Simulation summary

According to HISS, one N atom replacing one O atom in a-InGaZnO₄ (fourfold O site in the pristine host, with Ga at 1.89 Å, Zn at 2.07 and 2.15 Å, and In at 2.13 Å) (remark: a learned potential made the glass; not checked against measurements, and a related check on crystals missed; one site in one model) has a reaction energy of filling the O vacancy (negative if favourable) (from ½N2, charge 0 when empty and -1 when filled, Fermi level at the conduction band minimum) of 0.32 eV and a reaction energy of filling the O vacancy (negative if favourable) (from ½N2, charge +2 when empty and -1 when filled, Fermi level at the conduction band minimum) of -0.08 eV.